Ag at the (11-23)[1-100] symmetric tilt boundary in hexagonal close-packed Ru, substitutional (Ru replaced), solute loading 3.63 atoms per nm² | r2SCAN + Landauer transport (remark: this method missed its lab check on pure metals' clean boundaries; may not be converged) | segregation-induced change in GB specific resistance 0.028 fΩ m² | Sharvin-corrected specific resistance 0.677 fΩ m² | electron reflection coefficient R (mean) 54.1 % | conductance per area from the Landauer formula 0.7989 ×10¹⁵ S/m²
nickel replacing one molybdenum atom 1.2 Å beneath the silicon-terminated (10-11) face of hexagonal MoSi2 | rev-vdW-DF2 | vertical position of Ni above the clean surface's outermost atoms -1.46 Å | off-center displacement of Ni 0.33 Å | shortest d(Ni–Si) 2.34 Å | net charge on nickel (Bader partitioning) -0.41 e | maximum displacement of the host atoms 0.86 Å
amorphous In-Zn oxide (In:Zn = 1:5), Zn atom (with a share of the trapped electrons; neighbours O at 1.92 and 1.98 Å; nearest metal Zn at 2.49 Å; 3.0 Å from the defect) at interstitial H (charge -1; as a hydroxyl; nearest metals Zn at 2.4 Å, Zn at 2.4 Å, Zn at 2.4 Å, Zn at 2.6 Å and Zn at 2.7 Å) | LAK on r2SCAN geometries (remark: such values missed their lab check; a learned potential made the glass; metals trap two of the electrons, and in HSE06 such forms are almost never as stable as charge +1; includes a lasting rearrangement of the glass) | C_Q(⁶⁷Zn) 45.1 MHz | EFG tensor asymmetry 0.65
OCFO(ads) → CFO(ads) + O(ads) on the Ir(100) surface | harmonic transition-state theory on rev-vdW-DF2 (remark: this method missed its lab check on barriers) | log10 k_fwd (s⁻¹) at 200 °C 5.5 | log10 k_fwd (s⁻¹) at 300 °C 6.7 | log10 k_fwd (s⁻¹) at 400 °C 7.5 | 300 °C reverse rate constant per site at unit coverages, log10(k/s⁻¹) 6.5
gallium zinc oxide (amorphous, 2 Ga per 1 Zn), O atom (neighbours Ga at 1.81 Å (which has 3 O), Zn at 1.92 Å (4 O), Zn at 1.95 Å (4 O); 2.14 Å from the defect) at an O vacancy (charge +1; the missing O was bonded to 2 Ga and 1 Zn; nearest metals Ga at 1.7 Å, Ga at 1.8 Å, Zn at 2.1 Å, Zn at 3.1 Å and Ga at 3.3 Å) | r2SCAN (remark: a learned potential made the glass; this form is never the stable one in HSE06) | s-projected atomic spin population (PAW sphere) 0.007 electrons | p component of the local spin magnetization in the PAW sphere 0.080 electrons
monoclinic HfO2 (P21/c), Sr on Hf's site next to a vacancy of O, charge -1, spin 1/2, on the O site with 3 Hf at a mean 2.08 Å, about C1 symmetry, nucleus: Sr with 6 O at 2.27 to 2.54 Å, part of the defect, 3.74 Å from the atom with the most spin | DD-PBE0 on HSE06 geometries | electric quadrupole coupling constant of strontium-87 98.1 MHz | net spin within the atom's Voronoi cell 0.160 electrons
gallium zinc oxide (amorphous, 5 Ga per 1 Zn), Zn atom (neighbours O at 1.90, 1.95 and 1.98 Å; nearest metal Ga at 3.02 Å; 2.55 Å from the defect) at interstitial H (charge +1; as a hydroxyl; nearest metals Ga at 2.3 Å, Ga at 2.5 Å, Zn at 2.6 Å, Ga at 2.6 Å and Zn at 3.1 Å) | HSE06 on r2SCAN geometries (remark: such values missed their lab check; a learned potential made the glass) | C_Q(⁶⁷Zn) 37.7 MHz | EFG tensor asymmetry 0.30
amorphous In-Ga-Zn-O (In:Ga:Zn = 5:1:6), O atom (neighbours Zn at 1.92 Å (which has 4 O), In at 2.12 Å (6 O), Zn at 2.16 Å (5 O), In at 2.16 Å (5 O)), defect-free, melt-quenched sample 7, broadened by 1 eV, energy scale aligned to the experimental peak of ZnO | r2SCAN with half a core hole (remark: not checked against measurements; a learned potential made the glass) | O K-edge absorption cross section at the 1st of 3 peaks 0.84 Mb | O K-edge XAS intensity at the top of peak 2 of 3 (as a cross section) 0.92 Mb | O K-edge XAS peak height (absolute cross section, 3rd of 3 peaks) 0.48 Mb
hydrogenated amorphous silicon carbide (SiC:H) with 42% H (modelled as Si40C44H60), reaction Si-H + HBr → Si-Br + H2 of one molecule with one Si-H bond, at one 1.49 Å bond picked for a low product, with the attacked Si bonded to 1 H and 3 C, and the leaving H to 1 Si | r2SCAN+rVV10 (remark: barely checked against measurements; the glass is a bond-switching model; probably about 0.2 eV too low, to judge by coupled cluster on molecules) | E_TS (vs. free gas + empty glass) 0.70 eV | E_a (from the molecule's lowest state next to the bond) 0.45 eV
gallium mononitride (P63mc), substitutional Mn on the Ga site at a perfect basal ⟨a⟩ screw dislocation, Burgers vector 1/3⟨11-20⟩, line along ⟨11-20⟩, core structure: shuffle set, in the middle of a six-membered ring, one defect per 12.7 Å of line | HSE06 on r2SCAN geometries (remark: the same calculation in r2SCAN missed its lab check in Si) | segregation energy to the dislocation for charge state 0, sign chosen so that positive means attraction 1.27 eV | segregation energy to the dislocation for charge state +1, sign chosen so that positive means attraction 1.08 eV | segregation energy to the dislocation for charge state -1, sign chosen so that positive means attraction 0.87 eV
uncovered (110) face of tungsten, surface W atom (bonded to 10 W, and to Cl of the adsorbate; level with the adsorbate-free surface's top heavy atom; one of 6 alike) beside reacted InCl3 (split into In (on W) and 3 × Cl (on W)), at a coverage of 0.88/nm² | r2SCAN+rVV10 (remark: other products may be lower) | smallest bond length d(W–W) 2.66 Å | maximum W–W bond length 3.21 Å | d(W–Cl_ads) 2.59 Å
OH-terminated amorphous SiO2 (4.1 OH nm⁻²), band of the rock of CH3 bonded to N (mixed with the antisymmetric deformation of CH3 bonded to N; Si-N stretch of N bonded to two C and Si; the highest in wavenumber of 4 such; one mode per cell) at the reacting site after the step O-H* + SiMe2(NMe2)2 → O-SiMe(NMe2)2* + CH4, cell area 1.5 nm² | r2SCAN+rVV10 (remark: not checked against measurements; one small patch, and a learned potential made the glass; the product may have lower forms) | out-of-plane IR intensity per cell 5.0 km/mol
gallium zinc oxide (amorphous, 1 Ga per 5 Zn), O atom (of a hydroxyl; neighbours Zn at 1.99 Å (which has 4 O), Zn at 2.03 Å (4 O), Zn at 2.31 Å (5 O); H at 0.966 Å; 0.97 Å from the defect) at an O vacancy holding two H (charge +2; as one H on metal and a hydroxyl; the missing O was bonded to 4 Zn; nearest metals Zn at 1.9 Å, Zn at 1.9 Å, Zn at 2.3 Å, Zn at 2.9 Å and Zn at 3.1 Å) | r2SCAN ΔSCF (remark: a learned potential made the glass; without the cell's charged background, about 0.2 eV higher per unit of positive charge) | oxygen 1s core-level binding energy minus its mean value in the film without defects 1.36 eV
reaction of H3PO4 with Si(OH)2F–OSi(OH)3 (model compound for SiO2) that cleaves the Si–O linkage in aqueous solution, etchant at 1 mol/L, no additional explicit waters, associative path other than the lowest found | ωB97M-V/C-PCM//B3LYP-D4 (remark: this method missed its lab check) | activation free energy at 25 °C (largest rise from the reactants or any earlier minimum) 65.1 kJ/mol
beta-gallium sesquioxide, K_Ga center, charge -1, spin 1/2, on the Ga site with 6 O at a mean 2.00 Å, about C1 symmetry, nucleus: O with 2 Ga at 1.91 to 2.08 Å and 1 K at 2.35 Å, with the most spin | DD-PBE0 on HSE06 geometries (remark: this charge is never the stable one) | ¹⁷O A_iso -63.2 MHz | ¹⁷O anisotropic hfi parameter (A∥ − a)/2 -127 MHz | ¹⁷O quadrupolar coupling constant C_Q -13.3 MHz | net spin within the atom's Voronoi cell 0.842 electrons
amorphous InGaZnO4 with a low mass density of 5.53 g cm⁻³, O atom (neighbours Ga at 1.82 Å (which has 4 O), In at 2.13 Å (3 O), In at 2.20 Å (6 O); 2.95 Å from the defect) at an O vacancy with one H 2.7 Å away (charge -1; as H on metal; the missing O was bonded to 2 In and 1 Zn; the metals nearest to the vacant site are Zn at 1.7 Å, In at 1.7 Å, In at 2.3 Å, Zn at 3.2 Å and In at 3.3 Å) | r2SCAN (remark: not checked against measurements; a learned potential made the glass; metals trap two of the electrons, and in HSE06 such forms are almost never as stable as charge +1; without the cell's charged background, about 0.2 eV higher per unit of positive charge; with the core hole its sign may differ) | initial-state O 1s core-level binding energy shift relative to the O average in the defect-free film -0.26 eV | O 1s BE shift (initial state only, same atom, defective minus pristine) -0.68 eV
bare GeO2(110) in the rutile structure, ordered monolayer of the sulfonic acid C10H5F17O3S (R-SO3H → RSO3* + H*, R = 1H,1H,2H,2H-perfluorodecyl, H* on a surface anion), packing density 3.74 molecules/nm², 2 per supercell | rev-vdW-DF2 (remark: not checked against measurements; sensitive to the slab's thickness) | reaction energy per molecule relative to the uncoated surface and gas-phase molecules (negative = favorable) -2.56 eV | area-normalised energy of reaction between the uncoated substrate and the vapour (negative when exothermic) -9.6 eV/nm²
unimolecular gas-phase decomposition of ZrF4(AsH3) to ZrF4 + AsH3 | CCSD(T)//ωB97X-D3(BJ) (remark: not checked against measurements) | BDE(0 K) 0.29 eV
wurtzite aluminium nitride, V_N-Ga_Al pair, M_tot = 0 μ_B at q = +3, M_tot = 1 μ_B at q = +2 | DD-r2SCAN (remark: such values missed their lab check) | photoluminescence linewidth at 0 K for recombination of a conduction-band electron with the defect in charge state +3 0.55 eV
amorphous In-Ga-Zn-O (In:Ga:Zn = 1:3:6), Zn atom (bonded to 4 O; 2.67 Å from the defect) at an O vacancy (charge +2; the missing O was bonded to 1 Ga and 3 Zn; nearest metals Ga at 2.0 Å, Zn at 2.1 Å, Zn at 2.7 Å, Zn at 2.8 Å and Ga at 3.4 Å) | r2SCAN (remark: not checked against measurements; a learned potential made the glass; without the cell's charged background, about 0.2 eV higher per unit of positive charge; with the core hole its sign may differ) | initial-state Zn 1s core-level binding energy shift relative to the Zn average in the defect-free film 0.53 eV | Zn 1s BE shift (initial state only, same atom, defective minus pristine) 0.51 eV
BN (F-43m), Fe on B's site, charge -1, spin 2, about D2d symmetry, nucleus: N with 4 B at 1.56 to 1.59 Å, 3.0 Å from the atom with the most spin, mean of 8 alike | HSE06 | ¹⁴N principal hyperfine coupling constant (smallest in magnitude) 0.12 MHz | principal component of A(¹⁴N) with the second-largest magnitude 0.17 MHz | largest-magnitude principal component of the nitrogen-14 hyperfine interaction 0.78 MHz | core-polarization contribution to the ¹⁴N isotropic hyperfine coupling constant -0.06 MHz
a single P adatom on Mg(0001) | PBEsol (remark: not checked against measurements) | adsorption energy relative to the free atom (negative = bound) -4.131 eV
SiOₓ glass (x = 1.5, simulated as Si44O66), reaction Si-O + NH3 → Si-NH2 + H-O of one molecule with one Si-O bond, at one 1.63 Å bond picked for a low transition state, with the attacked Si bonded to 3 O and 1 Si, and the leaving O to 2 Si at an angle of 157° to the bond, at the transition state | r2SCAN+rVV10 (remark: the glass is a bond-switching model; the highest of 2 saddles; a higher saddle may lie on the way) | q_Bader(attacked Si) 2.01 e | QTAIM charge of the leaving O atom -1.56 e | q_Bader(N of the molecule) -1.53 e | net Bader charge on the transferring H 0.54 e
gas-phase conversion of In(OH)2F to In(OH)3 via protonolysis by H2O with release of HF | collision-limit rate theory on CCSD(T)//ωB97X-D3(BJ) (remark: the same calculation in ωB97M-V missed its lab check on rates; no saddle was found, and the real rate may be far lower) | log10 of an upper limit on the rate constant (cm³ molecule⁻¹ s⁻¹) at 100 °C in the high-pressure limit -13.4 | log10 of an upper limit on the rate constant (cm³ molecule⁻¹ s⁻¹) at 200 °C in the high-pressure limit -12.5 | log10 of an upper limit on the rate constant (cm³ molecule⁻¹ s⁻¹) at 300 °C in the high-pressure limit -12.0 | log10 of an upper limit on the rate constant (cm³ molecule⁻¹ s⁻¹) at 400 °C in the high-pressure limit -11.6